{"formula": "missing O atom near the interface of amorphous La2O3 with amorphous HfO2", "case": "a-La2O3 side, 4.9 Å from interface 1, site with 4 La nearest neighbors", "xc": "HSE06", "remark": "one site in one model; this method missed its lab check", "isotropic La-139 hyperfine coupling constant of the atom with the largest spin density, charge state -1 [MHz]": 155.8}